Calculated properties

Calculations on ZrHfNiSi3 [Amm2] with DFT-PBEsol yield a lowest Γ-point phonon frequency excluding acoustic modes (imaginary reported as negative) of 115.3 cm^-1. Calculations on chalcopyrite zinc tin antimonide (under biaxial strain of +1.5% in the (110) plane, other dimensions fixed) with DFT-r2SCAN yield a lowest Γ-point phonon frequency excluding acoustic modes (imaginary reported as negative) of 51.89 cm^-1.